Simulation summary

Crystal  Space group  Case  Theory  Remark  Result
HfZrN2  P-6m2  Na substituting for Hf, 25% Na  GGA-PBE  doubtful: the average over energy may be far from the value at the Fermi level itself, and can even change the other way  density of states within about 0.4 eV of the Fermi level 0.301 states/eV per atom
V2AlC MAX phase  P63/mmc  Zn substituting for Al, 12.5% Zn  r²SCAN  -  density of states within about 0.4 eV of the Fermi level 0.531 states/eV per atom
tetragonal strontium silver silicide SrAg₂Si₂  I4/mmm  Ge substitutional on Si, 1 of 10 replaced  GGA-PBE  -  density of states within about 0.4 eV of the Fermi level 0.314 states/eV per atom
RuO2  P42/mnm  under +1% of biaxial strain in the (001) plane  GGA-PBEsol  -  density of states within about 0.4 eV of the Fermi level 0.680 states/eV per atom
monoclinic GeIrNi₃Si₃  Pm  -  r²SCAN  -  density of states within about 0.4 eV of the Fermi level 0.265 states/eV per atom
cubic PdSe₂  -  -  GGA-PBE  -  density of states within about 0.4 eV of the Fermi level 0.554 states/eV per atom
monoclinic ordered Hf₀.₅Zr₀.₂₅Ti₀.₂₅N  P2/m  O substitutional on N (next to 3 Hf, 2 Ti and 1 Zr), O doping level: 6.25%  GGA-PBEsol  -  density of states within about 0.4 eV of the Fermi level 0.359 states/eV per atom
rhombohedral hafnium tantalum silicide HfTaSi₂  R3̄m  neutral Ta vacancy, calculated in a cell of 28 atoms  GGA-PBE  -  density of states within about 0.4 eV of the Fermi level 0.496 states/eV per atom
Bi3SbTa4Se16  -  sheet  GGA-PBEsol  -  density of states within about 0.4 eV of the Fermi level 0.291 states/eV per atom; energy of mixing from SbTaSe4 and BiTaSe4 as such sheets 0.358 meV/atom
A15 Nb₃Pt  -  neutral Pt vacancy, calculated in a cell of 32 atoms  GGA-PBEsol  -  density of states within about 0.4 eV of the Fermi level 1.083 states/eV per atom
orthorhombic ISbTe₂  Pmma  neutral I vacancy, calculated in a cell of 32 atoms  r²SCAN  doubtful  density of states within about 0.4 eV of the Fermi level 0.356 states/eV per atom
tetragonal intermetallic MnCo₄Ni₃  P4̄m2  -  GGA-PBEsol  -  density of states within about 0.4 eV of the Fermi level 1.230 states/eV per atom; spin polarisation near the Fermi level -38.63 %; largest spin moment on one atom 2.858 μB
trigonal ordered HfSe₀.₅Te₁.₅  P3m1  -  DFT-LDA  -  density of states within about 0.4 eV of the Fermi level 0.433 states/eV per atom
trigonal hafnium titanium nitride HfTi₂N₃  P3̄m1  -  GGA-PBEsol  -  density of states within about 0.4 eV of the Fermi level 0.357 states/eV per atom
Heusler TiAlRu2  Fm-3m  Fe substituting for Ru, 1 in 16  GGA-PBEsol  doubtful: the average over energy may be far from the value at the Fermi level itself, and can even change the other way  density of states within about 0.4 eV of the Fermi level 0.721 states/eV per atom
trigonal tungsten titanium nitride WTi₃N₄  P3̄m1  neutral Ti vacancy (site 2 of 2), calculated in a cell of 32 atoms  GGA-PBE  -  density of states within about 0.4 eV of the Fermi level 0.413 states/eV per atom